DFT results

zinc blende Si₀.₅Ge₀.₅ (F4̄3m, cubic) was studied in PBE, where its computed E_g (direct) equals 1.669 eV.